Simulation summary

crystal  symmetry  lab value  theory  volumetric mass density [g cm⁻³]  formation energy ΔE_cp relative to the most competing phases [meV/atom]  energy of cohesion [eV atom⁻¹]
SrTl2Te2  R-3m  -  r²SCAN+rVV10  6.93  27  3.33
Cs2GeTe4  Pnma  Cs2GeTe4 (orthorhombic): density = 5.06 g/cm³ (single crystal, X-ray density from lattice parameters)  r²SCAN+rVV10  5.09  -11  2.96